Simulation summary

Calculations on In2GaP2Sb (space group P3m1, trigonal) with DFT-PBEsol yield a lattice parameter along the a axis of 4.193 Å, a unit cell dimension c of 10.44 Å, a theoretical density of 5.048 g/cm³ and a ⟨dNN⟩ of 2.542 Å.